We ran r2SCAN+rVV10 on In4S2Se3Te (Pm) (remark: doubtful: it includes the strain energy of another functional's geometry) and found that its E_form is -0.63 eV atom⁻¹.
We ran DFT (LDA) on FeIr6Cu (P4/mmm) (on the lattice of FePt6Cu) and found that its DOS near EF (about ±0.2 eV) is 1.282 states/eV per atom and its largest local magnetic moment (spin contribution) is 0.000 μB.